Calculated properties

Crystal, Symmetry, Theory, Result
hexagonal Sr₂LaGe₆, "P6/mmm, no. 191", r²SCAN, resistivity–mean free path product along the worst axis 25.4 ×10⁻¹⁶ Ω m²
monoclinic NbV₂Ga₂, "C2/m, no. 12", r²SCAN, resistivity–mean free path product along the worst axis 26.3 ×10⁻¹⁶ Ω m²
tetragonal MgMn₄Pd₁₅, "P4/mmm, no. 123", r²SCAN, resistivity–mean free path product along the worst axis 18.7 ×10⁻¹⁶ Ω m²
rhombohedral Mg₄CuZn₂, "R3̄m, no. 166", r²SCAN, resistivity–mean free path product along the worst axis 12.8 ×10⁻¹⁶ Ω m²
tetragonal SrAgAl₃, "I4mm, no. 107", r²SCAN, resistivity–mean free path product along the worst axis 16.2 ×10⁻¹⁶ Ω m²
Ca2Ir3PtGa4, P-4m2, r²SCAN, resistivity–mean free path product along the worst axis 28.1 ×10⁻¹⁶ Ω m²
rhombohedral Na₅Sn₂, "R3̄m, no. 166", r²SCAN, resistivity–mean free path product along the worst axis 49.0 ×10⁻¹⁶ Ω m²
tetragonal Ta₈N, "P4₂/mnm, no. 136", r²SCAN, resistivity–mean free path product along the worst axis 16.6 ×10⁻¹⁶ Ω m²
hexagonal Mg(BF₄)₃, "P6₃/m, no. 176", r²SCAN+rVV10, resistivity–mean free path product along the worst axis 815 ×10⁻¹⁶ Ω m²; degree of spin polarization of the current -100 %
monoclinic Hf₂Ga₂Al₃, "C2/m, no. 12", r²SCAN, resistivity–mean free path product along the worst axis 23.1 ×10⁻¹⁶ Ω m²
tetragonal MoFeNiRh, "I4̄m2, no. 119", r²SCAN, resistivity–mean free path product along the worst axis 12.8 ×10⁻¹⁶ Ω m²; degree of spin polarization of the current -42 %
orthorhombic Au₁₄ZnGa, "Cmmm, no. 65", r²SCAN, resistivity–mean free path product along the worst axis 11.1 ×10⁻¹⁶ Ω m²
Ca3Ni2Sn3, C2/m, r²SCAN, resistivity–mean free path product along the worst axis 28.2 ×10⁻¹⁶ Ω m²
Ti3TaSn2, Cmmm, r²SCAN, resistivity–mean free path product along the worst axis 23.2 ×10⁻¹⁶ Ω m²; degree of spin polarization of the current 26 %
tetragonal Zr₆AgAl, "I4/mmm, no. 139", r²SCAN, resistivity–mean free path product along the worst axis 26.4 ×10⁻¹⁶ Ω m²
tetragonal Pd₅Au₂Zn, "I4/mmm, no. 139", r²SCAN, resistivity–mean free path product along the worst axis 13.4 ×10⁻¹⁶ Ω m²